First-principles data

Mn_{Ga} in wurtzite gallium mononitride in P6₃mc (1 in 18) was studied in PBEsol, where its substitution energy equals 1.9 eV.

Si_{Al} (site 2 of 2) in ordered In₀.₅Ga₀.₅AlO₃ in R3 (1 in 8) was studied in PBE (remark: doubtful: it includes the strain energy of another functional's geometry), where its substitution energy equals 3.0 eV.

Within rev-vdW-DF2, As_{Te} (site 1 of 3) in ordered W₀.₅Mo₀.₅S₀.₅Te₁.₅ in P3m1 (1 in 12) is found to have a substitution energy of 0.6 eV.

Within SevenNet-0 (machine-learned potential), F_{O} (next to 2 Zr) in ordered BaHf₀.₅Zr₀.₅O₃ in P4/mmm (1 in 18) is found to have a substitution energy of 0.2 eV.

Within PBEsol, Cu_{Ru} in Al₂NiRu in P4/mmm (1 in 8) (remark: doubtful: it includes the strain energy of another functional's geometry) is found to have a substitution energy of 0.9 eV.

Within r²SCAN, Cu_{Ni} in NiPtSi₂ in Pmc2₁ (1 in 8) (remark: doubtful: it includes the strain energy of another functional's geometry) is found to have a substitution energy of 1.4 eV.

Within MACE-MPA-0 (machine-learned potential), Tl_{Pb} in ordered PbSe₀.₅Te₀.₅ in R3̄m (1 in 14) is found to have a substitution energy of 0.4 eV.

Zr_{Ta} (site 2 of 2) in C₅Hf₂NbTa₂ in Cm (1 in 6) was studied in r²SCAN, where its substitution energy equals -0.7 eV.

Within r²SCAN, In substituting for Hg in Hg2ZnTe3 in C2 (1 in 8) (remark: doubtful: it includes the strain energy of another functional's geometry) is found to have a substitution energy of 0.3 eV.

P substituting for S in TiPtS2Se2 in P-3m1 (1 in 8) was studied in MACE-MPA-0 (machine-learned potential) (remark: doubtful: it includes the strain energy of another functional's geometry), where its substitution energy equals 1.4 eV.

Within r²SCAN, Cd_{Na} (site 1 of 2) in ordered K₀.₂Na₀.₈Cl in C2/m (1 in 12) is found to have a substitution energy of 3.5 eV.

Within LDA, Al_{Ge} (site 1 of 2) in GeN₄Si₂ in Pm (1 in 4) (remark: doubtful: it includes the strain energy of another functional's geometry) is found to have a substitution energy of -1.5 eV.

As_{S} in cubic zinc monosulfide (1 in 16) was studied in MACE-MPA-0 (machine-learned potential), where its substitution energy equals 2.0 eV.

B substituting for C in NbMo2CN2 in P3m1 (1 in 4) was studied in PBE, where its substitution energy equals 0.1 eV.

C_{P} (site 2 of 2) in ordered InP₀.₄As₀.₆ in Cm (1 in 6) was studied in PET-OMAD-S (machine-learned potential), where its substitution energy equals 3.2 eV.

Br substituting for Te in Li2Cu2SeTe in P4mm (1 in 4) was studied in PBEsol, where its substitution energy equals 0.3 eV.

N_{O} in thenardite (disodium sulfate) (1 in 16) was studied in PW91 (remark: doubtful: it includes the strain energy of another functional's geometry), where its substitution energy equals 5.0 eV.

N_{O} in cubic zirconium oxide sulfide (1 in 8) was studied in PBE (remark: doubtful: it includes the strain energy of another functional's geometry), where its substitution energy equals 4.7 eV.

Within optB88-vdW, Mo substituting for W (site 2 of 2) in TaW3Si8 in P4/mmm (1 in 6) (remark: doubtful: it includes the strain energy of another functional's geometry) is found to have a substitution energy of -0.4 eV.

B_{C} (site 1 of 3) in CNNb₂ in Pm (1 in 6) was studied in PBEsol, where its substitution energy equals 0.1 eV.

Fe substituting for Si in TaSiC2 in P63mc (1 in 8) was studied in rSCAN (remark: doubtful: it includes the strain energy of another functional's geometry), where its substitution energy equals 1.1 eV.

In_{Cd} in CdKSb in P4/nmm (1 in 8) was studied in MS2 (remark: doubtful: it includes the strain energy of another functional's geometry), where its substitution energy equals 0.2 eV.

Within MACE-MPA-0+D3(BJ) (machine-learned potential), S_{Se} (site 2 of 3) in ordered GaTe₀.₂₅Se₀.₇₅ in P3m1 (1 in 12) is found to have a substitution energy of -0.2 eV.

Sb_{Se} in ordered W₀.₂₅Mo₀.₇₅Se₀.₅Te₁.₅ in Imm2 (1 in 4) was studied in LDA (remark: doubtful: it includes the strain energy of another functional's geometry), where its substitution energy equals 1.7 eV.

Within PBE+D3(BJ), C_{N} (next to 4 Ga) in AlAsGa₂N₂ in P3m1 (1 in 8) (remark: doubtful: it includes the strain energy of another functional's geometry) is found to have a substitution energy of 1.0 eV.

Within PBE, Sb substituting for Se in rock-salt PbSe in Fm-3m (1 in 16) is found to have a substitution energy of 1.8 eV.

Within MACE-MPA-0 (machine-learned potential), Mn_{Zr} (site 1 of 2) in ordered Hf₀.₂₅Zr₀.₅Ti₀.₂₅Si in Pm (1 in 8) is found to have a substitution energy of 2.1 eV.

Within PBEsol, Ag_{Hg} (site 1 of 2) in ordered Hg₀.₅Zn₀.₅S in P3m1 (1 in 8) is found to have a substitution energy of 0.5 eV.

Within PBEsol, S_{O} (site 1 of 3) in ordered Hf₀.₂₅Ti₀.₇₅O₂ in C222 (1 in 24) is found to have a substitution energy of 4.0 eV.

Within PBE+D3(BJ), O substituting for N (site 2 of 2) in beta-Si3N4 in P63/m (1 in 16) (remark: doubtful: it includes the strain energy of another functional's geometry) is found to have a substitution energy of 1.2 eV.

Sn_{Ga} (site 2 of 2) in Al₃Ga₂InP₆ in Cm (1 in 6) was studied in LDA (remark: doubtful: it includes the strain energy of another functional's geometry), where its substitution energy equals 1.6 eV.

Within PBE, B_{C} in CNb₂S MAX phase in P6₃/mmc (1 in 8) (remark: doubtful: it includes the strain energy of another functional's geometry) is found to have a substitution energy of -0.3 eV.